First-principles data

| Compound | Symmetry | Method | Remark | ΔE_f [eV atom⁻¹] |
|---|---|---|---|---|
| Sn6AsP5 | No. 8 | rev-vdW-DF2 | doubtful: it includes the strain energy of another functional's geometry | 0.02 |